r2SCAN-D4//PBE0-D3(BJ) gives the gas-phase reaction [AlCl2(OH)]2 → 2 AlCl2(OH) (remark: not checked against measurements) a dissociation enthalpy at 298 K of 265.7 kJ/mol.
r2SCAN-D4//PBE0-D3(BJ) gives the gas-phase reaction [Y(nPr)3]2 → 2 Y(nPr)3 (remark: not checked against measurements) a dissociation enthalpy at 298 K of 187.6 kJ/mol.
r2SCAN-D4//PBE0-D3(BJ) gives the gas-phase reaction [Ga(nPr)3]2 → 2 Ga(nPr)3 a dissociation enthalpy at 298 K of 24.4 kJ/mol.
ωB97M-V//PBE0-D3(BJ) predicts that the gas-phase reaction [LuF3]2 → 2 LuF3 (remark: not checked against measurements) has a dissociation enthalpy at 298 K of 270.7 kJ/mol, a Gibbs energy of reaction at 298 K and 1 bar of 216 kJ/mol, a Gibbs energy of reaction at 500 K and 1 bar of 178 kJ/mol and a Gibbs energy of reaction at 700 K and 1 bar of 140 kJ/mol.
PBE0-D3(BJ) predicts that the gas-phase reaction [Cu(Me-amd)]2 → 2 Cu(Me-amd) (Me-amd: N,N'-dimethylacetamidinato) (remark: not checked against measurements) has a dissociation enthalpy at 298 K of 413.0 kJ/mol and a reaction entropy at 298 K and 1 bar of 234 J/(mol K).
r2SCAN-D4//PBE0-D3(BJ) predicts that the gas-phase reaction [BH2(NMe2)]2 → 2 BH2(NMe2) (remark: not checked against measurements) has a dissociation enthalpy at 298 K of 76.0 kJ/mol.
CCSD(T)//PBE0-D3(BJ) predicts that the gas-phase reaction [Zr(OH)4]2 → 2 Zr(OH)4 (remark: not checked against measurements) has a dissociation enthalpy at 298 K of 147.1 kJ/mol.
ωB97M-V//PBE0-D3(BJ) gives the gas-phase reaction Sc2Br6 → 2 ScBr3 (remark: not checked against measurements) a dissociation enthalpy at 298 K of 189.0 kJ/mol.